r²SCAN+rVV10 run on Tl2PbIn2Cl6 in C2/m finished: number of 6s electrons per thallium atom in filled states = 1.9, Tl 6s-band center vs. VBM (occupied states) = -4.15 eV, number of 6p electrons per thallium atom in filled states = 0.7, number of 6s electrons per lead atom in filled states = 2.0, Pb 6s-band center vs. VBM (occupied states) = -7.01 eV, number of 6p electrons per lead atom in filled states = 1.2
r²SCAN+U run on Cr4CuO12 in C2 finished: number of 3d electrons per copper atom in filled states = 9.2, occupied Cu 3d band centre relative to EF = -3.71 eV, number of 3d electrons per chromium atom in filled states = 3.9, occupied Cr 3d band centre relative to EF = -5.06 eV, number of 2p electrons per oxygen atom in filled states = 4.6, occupied O 2p band centre relative to EF = -3.98 eV